| compound | space group | theory | cell volume per atom [Å³ per atom] |
|---|---|---|---|
| MnRhIr | P4/mmm | r2SCAN meta-GGA | 13.8 |